Ti3WC4 in R-3m
functional: HSE12+SOC
near-Fermi-level density of states (DOS, window half-width ≈ 0.2 eV): 0.154 states/eV per atom